DFT results

- 3C-SiC [F-43m], B on Si's site next to C on Si's site, 3C polytype, charge 0, spin 1/2, about Cs symmetry, nucleus: Si with 4 C at 1.88 to 1.92 Å, 4.32 Å from the atom with the most spin: PBEsol on HSE06 geometries (remark: the isotropic part lacks core polarization) isotropic ²⁹Si hyperfine coupling a -10.7 MHz, axial ²⁹Si hyperfine coupling b (A∥ = a + 2b) -1.93 MHz
- diamond cubic Si [No. 227], substitutional sulfur paired with substitutional bismuth, charge 0, spin 1/2, about Cs symmetry, nucleus: Si with 4 Si at 2.36 to 2.37 Å, 5.85 Å from the atom with the most spin, mean of 2 alike: PBEsol on HSE06 geometries (remark: probably depends on the cell's size; the isotropic part lacks core polarization) isotropic ²⁹Si hyperfine coupling a -20.8 MHz, axial ²⁹Si hyperfine coupling b (A∥ = a + 2b) -0.40 MHz